Simulation summary

bismuth orthophosphate (BiPO₄) in I4₁/a
functional: an optimally tuned hybrid (PBE-based)
tuned short-range exact-exchange admixture: 28.3 %
⟨r²⟩ − ⟨r⟩² of the Wannier function used for tuning: 0.90 Å²

lutetium oxide chloride (LuOCl) in P4/nmm, (001) face
functional: r²SCAN+rVV10
ionization potential (IP): 7.8 eV

As₂CaF₁₃Ta in P1
functional: HSE06
computed minimum direct band gap: 5.36 eV

K₂P₂Th in P-3m1
functional: r²SCAN+rVV10
crystal density: 4.21 g/cm3
energy relative to competing phases: 61 meV atom⁻¹
E_coh per atom: 3.96 eV atom⁻¹

(10-14)-oriented N₂ThZr surface in R-3m
functional: PET-MAD (on structures that it relaxed, not DFT)
activation energy for dissociative chemisorption of CH₄(g) (ML potential energies and geometries): 0.59 eV
energy barrier for CH₄(ads) dissociation from a machine learning force field (MLFF), with structures optimised by the same model: 0.94 eV

Cl₆Li₂Pt in P-31m
functional: HSE06
computed minimum direct band gap: 3.51 eV

Tm2Ni4ZnIn in Pmm2, (001) surface
functional: learned potential, on a structure that it relaxed and DFT didn't
machine-learning force field (MLFF) adsorption energy ΔE_ads of H at a geometry relaxed only with the MLFF: -0.45 eV
machine-learning force field (MLFF) adsorption energy ΔE_ads of N at a geometry relaxed only with the MLFF: -0.59 eV
MLIP-predicted adsorption energy difference (H minus N) at the MLIP-optimized geometry without DFT reoptimization: 0.14 eV

C₂CaO₈Zn₃ in P2₁/m
functional: r²SCAN
formation energy: -1.7 eV atom⁻¹

HfO2: polar orthorhombic HfO2 with 5 H added, in charge state +1, structure 84aa35
functional: PBEsol
ΔE vs. initial structure: 0.09 eV

Cl₁₂Hg₃Tl₂ in P2/m
functional: HSE06+D3
computed electronic band gap: 3.3 eV

(0001)-oriented Mg₂Zr₃ surface in P-3m1
functional: r²SCAN+rVV10
E_vac − EF: 4.2 eV

GaSe containing 10^17.9 Zn atoms/cm³, grown at 900 °C and anion richness 1 (0 = anion-poor, 1 = anion-rich)
functional: r²SCAN
remark: in holes, at the solubility limit
doping limit in cm⁻³ (log10): 17.64